Crystal, Space group, System, Method, Remark, E_f [eV]
PdAuBi6, R-3, "neutral missing Au atom (V_Au), 32-atom cell, from the pure elements", PBEsol, -, 0.8
PdCu4Sb, F-43m, "neutral Sb-on-Pd antisite defect (Sb_Pd), 24-atom cell, from the pure elements", r2SCAN, -, 0.8
SnGeSeTe, Pm, "neutral Se-on-Te antisite defect (Se_Te), 32-atom cell, from the pure elements", HSE06, doubtful: it includes the strain energy of another functional's geometry, -0.3
CdHg5Te6, P3m1, "neutral Te vacancy (site 4 of 6), 36-atom cell, from the pure elements", TM, doubtful: it includes the strain energy of another functional's geometry, 1.3
Ta8W, I4/mmm, "neutral N in an interstitial position (N_i), 27-atom cell, W-rich", r²SCAN+D3(BJ)-ATM, -, -2.9
LiRhGa2, Fm-3m, "neutral Li vacancy, 64-atom cell, from the pure elements", PET-MAD-S 1.6 (machine-learned potential), -, 0.6
ScHfIrRh, F-43m, "neutral Rh vacancy, 32-atom cell, from the pure elements", PET-OMat-S (machine-learned potential), -, 1.5
Sc3Ir3Ge2Si, P31m, "neutral missing Ge atom (V_Ge), 27-atom cell, from the pure elements", PET-MAD-S 1.6 (machine-learned potential), -, 2.5
Pb7S3Se4, Cm, "neutral native Pb interstitial (Pb_i), 42-atom cell, from the pure elements", HSE06, doubtful: it includes the strain energy of another functional's geometry, 2.8
Y2RuPt3Ga4, P-4m2, "neutral Y interstitial, 30-atom cell, from the pure elements", r2SCAN, doubtful: it includes the strain energy of another functional's geometry, 3.4
Ba4SeTe3, Cmmm, "neutral missing Te atom (V_Te) (site 2 of 2), 32-atom cell, from the pure elements", r2SCAN, doubtful, 4.5
TaCoSi, Pnma, "neutral missing Ta atom (V_Ta), 24-atom cell, from the pure elements", PET-OMat-S (machine-learned potential), -, 3.1
Mg2IrCuO6, R3, "neutral missing Cu atom (V_Cu), 40-atom cell, from the pure elements", mBEEF, doubtful: it includes the strain energy of another functional's geometry, 2.7
Y3Ni8Ga, Cm, "neutral Y vacancy (next to 3 Ga, 12 Ni and 1 Y), 36-atom cell, from the pure elements", MACE-MPA-0 (machine-learned potential), -, 1.6
NiAs-type MgSe, P63/mmc, "neutral Se interstitial, 36-atom cell, Se-rich", HSE06, doubtful: it includes the strain energy of another functional's geometry, 2.3
Zn8S5SeTe2, P3m1, "neutral Zn vacancy (site 3 of 8), 48-atom cell, from the pure elements", LDA, doubtful: it includes the strain energy of another functional's geometry, 3.0
ZrTiCSe, P-6m2, "neutral native Zr interstitial (Zr_i), 32-atom cell, from the pure elements", HSE06, doubtful: it includes the strain energy of another functional's geometry, 8.4
SnGe2Si7, Imm2, "neutral Si-on-Ge antisite defect (Si_Ge) (next to 2 Si and 2 Sn), 50-atom cell, from the pure elements", PET-OMAD-S (machine-learned potential), -, 0.1
BaPtGa3, I4mm, "neutral Ga-on-Pt antisite defect (Ga_Pt), 25-atom cell, from the pure elements", MS0, doubtful: it includes the strain energy of another functional's geometry, 0.9
Ti4GeSb7, Pm, "neutral missing Sb atom (V_Sb) (site 3 of 7), 24-atom cell, from the pure elements", MS-PBEl, doubtful: it includes the strain energy of another functional's geometry, 2.2
Zr2GaSb3, P-4m2, "neutral Zr-on-Sb antisite defect (Zr_Sb) (9-fold site), 24-atom cell, from the pure elements", HSE06, doubtful: it includes the strain energy of another functional's geometry, 2.6
In6GaAlN8, Cm, "neutral missing N atom (V_N) (site 4 of 8), 32-atom cell, from the pure elements", vdW-DF2, doubtful: it includes the strain energy of another functional's geometry, 1.7
Ti2CoNi2Si4, P-3m1, "neutral Co-on-Ti antisite defect (Co_Ti), 36-atom cell, from the pure elements", HSE06, doubtful: it includes the strain energy of another functional's geometry, 1.0
SrLaAgS2Te, Cmcm, "neutral Te interstitial, 36-atom cell, from the pure elements", SevenNet-0 (machine-learned potential), -, 0.9
KLaGeSe4, P21, "neutral missing Se atom (V_Se) (site 2 of 4), 28-atom cell, from the pure elements", PBEsol, -, 1.2
NbWGe2Si2, P4mm, "neutral missing Nb atom (V_Nb), 24-atom cell, from the pure elements", r2SCAN, -, 4.2
SrAg2SnS3Se, P1, "neutral missing Ag atom (V_Ag) (site 2 of 2), 32-atom cell, from the pure elements", HSE06, doubtful: it includes the strain energy of another functional's geometry, 0.7
YSc3Al2N6, P2/m, "neutral Y-on-Sc antisite defect (Y_Sc) (site 2 of 2), 24-atom cell, from the pure elements", MS1, doubtful: it includes the strain energy of another functional's geometry, 0.7
In4Al3As6Sb, Cm, "neutral missing In atom (V_In) (site 1 of 4), 42-atom cell, from the pure elements", PBEsol+D3, doubtful: it includes the strain energy of another functional's geometry, 3.4
V3Mn2Al2, R-3m, "neutral V vacancy (4-fold site), 28-atom cell, from the pure elements", PET-OMat-S (machine-learned potential), -, 1.6
HfZrW2C4, C2/m, "neutral missing C atom (V_C) (next to 1 Hf, 3 W and 2 Zr), 32-atom cell, from the pure elements", PBEsol, doubtful: it relaxed to a cell whose proportions differ from the given one's by over 8%, 0.3
Ca2Ag3Ga4Al, P-4m2, "neutral O in an interstitial position (O_i), 30-atom cell, from the pure elements", r2SCAN, -, -3.2